First-principles data

crystal, symmetry, method, remark, result
Ba5Sr2Cu2Bi, Cmc21, r²SCAN+rVV10, the magnetic order is undecided, maximum magnetic moment on an individual atom 0.07 Bohr magnetons; J_s 0.03 T; absolute DOS spin polarization at E_F 27 %
Nb2Co3Rh3, Im-3m, r2SCAN meta-GGA, the magnetic order is undecided, "maximum magnetic moment on an individual atom 1.45 Bohr magnetons; J_s 0.35 T; absolute DOS spin polarization at E_F 52 %; lowest energy among non-FM spin configurations, referenced to FM 4 meV per magnetic atom"